A molybdenum substitutional on tantalum (Mo_Ta) in orthorhombic TaO2F [No. 46] (1 of 8 replaced) was studied in HSE (remark: doubtful), where its net spin moment of the cell equals 1 μB. A copper substitutional on chromium (Cu_Cr) in cubic WMo2Cr [No. 216] (1 of 8 replaced) was studied in r²SCAN (remark: doubtful), where its net spin moment of the cell equals 0.089 μB and its largest spin moment on one atom equals 0.014 μB. Within PBEsol+SOC, a neutral lutetium vacancy (V_Lu) in hexagonal FrLuO2 [No. 194] (32 atoms per supercell) (remark: doubtful: the moment doesn't fit the electron count, so bands are partly filled on this k-mesh) is found to have a net spin moment of the cell of 2.85 μB, a largest spin moment on one atom of 0.335 μB and a largest orbital moment on one atom, in size of 0.038 μB. Within WC, As substituting for C in BaCF [C2/m] (1 in 8) is found to have a net spin moment of the cell of 1 μB and a largest spin moment on one atom of 0.212 μB. Within r²SCAN, an iron substitutional on germanium (Fe_Ge) in orthorhombic CuGeO3 (1 of 6 replaced) (remark: not the ground state) is found to have a net spin moment of the cell of 10 μB and a largest spin moment on one atom of 3.805 μB. Within vdW-DF-cx, Ni substituting for Hg in HgO [P3221] (1 in 12) is found to have a net spin moment of the cell of 2 μB and a largest spin moment on one atom of 1.502 μB. A bismuth substitutional on sulfur (Bi_S) in tetragonal Ag2CdSnS4 [No. 121] (1 of 16 replaced) was studied in RS-DDH (remark: doubtful), where its net spin moment of the cell equals 0.000 μB and its largest spin moment on one atom equals 0.000 μB. Neutral ruthenium on the arsenic site (Ru_As) in monoclinic RuAsP [No. 10] (24 atoms per supercell) was studied in GGA-PBEsol, where its net spin moment of the cell equals 0.989 μB and its largest spin moment on one atom equals 0.483 μB. Within LDA, Bi2CN17 [P1] (close pair) is found to have a net spin moment of the cell of 2 μB and a largest spin moment on one atom of 1.168 μB. A silver substitutional on gallium (Ag_Ga) in rock-salt GaN [No. 225] (1 of 16 replaced) was studied in MN12-SX, where its net spin moment of the cell equals 2 μB and its largest spin moment on one atom equals 0.594 μB. Within optB88-vdW, a lithium substitutional on sodium (Li_Na) in monoclinic NaLa2RuO6 [No. 14] (1 of 4 replaced) (remark: not the ground state) is found to have a net spin moment of the cell of 12 μB and a largest spin moment on one atom of 1.841 μB. A germanium substitutional on bismuth (Ge_Bi) (site 1 of 2) in trigonal SiBi4Se7 [No. 164] (1 of 12 replaced) was studied in GGA-PBEsol (remark: doubtful), where its net spin moment of the cell equals 0.052 μB and its largest spin moment on one atom equals 0.002 μB. A chlorine substitutional on selenium (Cl_Se) in tetragonal Al2TeSe4 [No. 87] (1 of 16 replaced) was studied in PBEsol+D3(BJ), where its net spin moment of the cell equals 1 μB and its largest spin moment on one atom equals 0.294 μB. An iridium substitutional on vanadium (Ir_V) in alpha-Cu3V2O8 [No. 2] (1 of 4 replaced) was studied in optPBE-vdW (remark: doubtful: the moment doesn't fit the electron count, so bands are partly filled on this k-mesh), where its net spin moment of the cell equals 1.625 μB and its largest spin moment on one atom equals 0.509 μB. Within GGA-PBEsol, a zinc substitutional on thallium (Zn_Tl) in MgTlF3 fluoroperovskite (1 of 8 replaced) is found to have a net spin moment of the cell of 1 μB and a largest spin moment on one atom of 0.335 μB. Within GGA-PBEsol, a neutral germanium vacancy (V_Ge) in orthorhombic SnGe2SiO8 [No. 65] (24 atoms per supercell) is found to have a net spin moment of the cell of 3.962 μB and a largest spin moment on one atom of 0.486 μB.